Simulation summary

| compound | space group | system | theory | remark | result |
|---|---|---|---|---|---|
| single Cr adatom on the Ta(110) surface | - | - | RPBE | the same calculation in r2SCAN+rVV10 missed its lab check on barriers | hopping diffusion barrier E_hop along the lowest-barrier direction 0.289 eV |
| CuAl2 | I4/mcm | unsupported 3.11-nm-thick nanosheet with (110) faces, made, 29 atomic layers, Al termination on both faces, as-cut d_12 = 1.35 Å to the subsurface Al layer, ordered F overlayer on the top face, coverage 4.9 atoms nm⁻², T = 300 K, I ∥ [1-1-1] | RPBE on rescaled r²SCAN geometries | not checked against measurements | ballistic conductance divided by width (G_b/W) 27.8 G₀/nm; ballistic conductance per unit area 0.679 ×10¹⁵ S/m²; area-normalized ballistic conductance relative to bulk 0.700; conductivity relative to bulk at the same constant relaxation time 0.555; ballistic conductance normalised by that of the bare film for the same transport direction 0.847 |
| α-cristobalite SiO2(101) with 4.9 single silanols per nm², after adding 2.5 HCl per nm² | - | one impact of a neutral 25 eV Ar atom, incident along the normal, on a line that passes 1.64 Å from O 0.3 Å below the top and 1.97 Å from H at the top, slab at 0 K, depths below the host's highest atom, negative above it | r²SCAN molecular dynamics | the total energy wasn't well conserved; one trajectory, not a mean | instantaneous projectile kinetic energy (t = 37 fs) 20.65 eV; instantaneous projectile kinetic energy (t = 43.5 fs) 17.99 eV; instantaneous projectile kinetic energy (t = 54.8 fs) 3.74 eV; instantaneous projectile kinetic energy (t = 90.8 fs) 2.44 eV; instantaneous projectile kinetic energy (t = 165.8 fs) 0.59 eV; instantaneous projectile kinetic energy (t = 285.8 fs) 0.57 eV |
| near-interface V_O, SiO2 on Si-strained Si0.75Ge0.25(110) | - | at a depth of 2.4 Å in amorphous SiO2 from interface 1, 2-fold coordinated by Si | r²SCAN | one site in one model; shallow levels aren't counted | charge state stable throughout the band gap of Si0.75Ge0.25 0.00 e |
| clean Mo(110) | - | surface Mo atom (bonded to H and 10 Mo, and to B of the adsorbate; level with the adsorbate-free surface's top heavy atom; one of 3 alike) beside intact adsorbed BH3, 0.89 nm⁻² coverage | RPBE ΔSCF on r²SCAN+rVV10 geometries | its lab check passed, but had no case like this | Mo 3d5/2 core-level binding energy relative to E_F (calibrated against one experimental peak) 227.74 eV; Mo 3d5/2 binding energy shift relative to the substrate peak -0.16 eV |
| the reaction tmeda* → CH3N(CH2)CH2CH2N(CH3)CH3* + H* on Co/Si-terminated CoSi2(110) | - | tmeda: tetramethylethylenediamine | optB88-vdW//rev-vdW-DF2 | not checked against measurements | energy change of the surface reaction, each species adsorbed on its own 0.02 eV |
| otherwise clean InP(111)A-2×2 | - | reaction Cl* + H* → HCl(g) (recombinative desorption) at two bonded surface atoms (In-Cl and P-H), 1.80 nm² cell | r²SCAN+rVV10 | - | transition-state interatomic distance of the Cl–H bond made in the reaction 1.55 Å; transition-state interatomic distance of the P–H bond broken in the reaction 1.74 Å; transition-state interatomic distance of the In–Cl bond broken in the reaction 2.77 Å; lower bound on the imaginary mode frequency at the first-order saddle point 450 1/cm |
| amorphous In-Ga-Zn oxide (In:Ga:Zn = 5:1:3) | - | In atom (bonded to 5 O at 2.05 to 2.57 Å), defect-free, quenched sample 5 | r²SCAN | such values missed their lab check, which had only other elements; a learned potential made the glass; the sign means little, as η is near 1 | quadrupole coupling constant C_Q of ¹¹⁵In 331 MHz; quadrupolar asymmetry 0.99 |
| Na+In co-substituted rocksalt ZnO (cation-site fractions: 25% Na, 25% In) | - | 0 GPa, Zn24Na12In12O48 quasirandom supercell, single configuration | r²SCAN+rVV10 | - | average volume per cation 21.71 Å^3 |
| wet chemical oxidation of the Si-Si bond of SiF3-SiH3 (Si cluster model) with aqueous H2SO5 | - | extra explicit H2O: 3, etchant: 1 M and preassociated, oxidation: multistep | r²SCAN-D4/SMD//B3LYP-D4 | this method missed its lab check | Δ‡G at 25 °C (greatest increase from the reactants or any preceding local minimum) 48.1 kJ/mol; log10 of the reaction rate per bond in 1/s from the Eyring equation at 25 °C with the preassociated etchant complex at 1 M 4.4 |
| InGaZnO4:Ti (R3m) at a doping concentration of 4.9×10²⁰ cm⁻³ (4% of Zn replaced) | - | layered Ga/Zn ordering, periodically repeated neutral impurities, r2SCAN lattice of the pure host crystal, spin-orbit coupling not included | LAK on r²SCAN geometries | the same calculation in HSE06 missed its lab check | theoretical shift in band-gap energy when the undoped host is given as many electrons, balanced by a uniform positive background charge 0.012 eV; absorption-edge upshift ΔE (undoped host + jellium, same electron concentration n) 1.133 eV; optical effective mass for the same electron doping modelled by a uniform neutralising background instead of dopants 0.415 mₑ; unscreened ħω_p (undoped host, same electron count, jellium background) 1.81 eV |
| the reaction NH3* → NH2* + H* on Ir(111) precovered with 2.9 PF3 per nm² | - | 1.03 nm² cell | harmonic transition-state theory on r²SCAN+rVV10//rev-vdW-DF2 | the same calculation in rev-vdW-DF2 missed its lab check on clean surfaces' barriers; any barrier to entering the layer is left out | log10 of the unblocked reaction probability per gas-surface encounter at 300 °C (no blocking by the layer) -1.9 |
| initially clean Si(111)-(2×2) adatom–rest-atom surface after adsorption of 15.6 Cl atoms per nm² | - | removal of one surface atom as SiCl4(g), simulation cell with a 1.53 nm² cross-section parallel to the surface | r²SCAN+rVV10 | not checked against measurements; a rebuilt layer, which a real surface needn't reach; an upper bound | minimum removal energy over the sites sampled, any ligands coming from the surface 1.27 eV |
| gas-phase reaction Rh(C5H5)(C4H6) + CH3CH2OH → Rh(CH2CHCHCH2)(CH3CH2O) + C5H6 | - | - | transition-state theory with Eckart tunneling on PBE0-D3(BJ)//ωB97X-D3(BJ) | the same calculation in ωB97M-V missed its lab check on rates | base-10 logarithm of the limiting high-pressure rate constant k_∞ in cm³ molecule⁻¹ s⁻¹ at 100 °C -33.2; base-10 logarithm of the limiting high-pressure rate constant k_∞ in cm³ molecule⁻¹ s⁻¹ at 200 °C -28.9; base-10 logarithm of the limiting high-pressure rate constant k_∞ in cm³ molecule⁻¹ s⁻¹ at 300 °C -26.4; base-10 logarithm of the limiting high-pressure rate constant k_∞ in cm³ molecule⁻¹ s⁻¹ at 400 °C -24.6 |
| the reaction Rh(acac)(cod)* → Rh(cyclo[CH2CH2CHCHCH2CHCHCH])(acac)* + H* on Rh(211) precovered with 11.2 H per nm² | - | 1.78 nm² cell, acac: acetylacetonate, cod: 1,5-cyclooctadiene | r²SCAN+rVV10//rev-vdW-DF2 | the same calculation in rev-vdW-DF2 missed its lab check on clean surfaces' barriers; the slab's lower magnetic state isn't used | E_TS − E_IS, with the adsorbed reactant as initial state 1.02 eV |
| corundum-type Ga2O3 | - | W_Ga defect, q = +3, defect density 1×10²⁰ cm⁻³, without phonon-carrier scattering, orientational average | HSE06 (partly with r²SCAN force constants) + T-matrix and Boltzmann transport | the same calculation in r2SCAN missed its lab check on dopants that give free carriers; the defect's scattering is probably a little low | reduction in lattice thermal conductivity at room temperature 23 %; additional thermal resistivity at room temperature 21 m K/kW |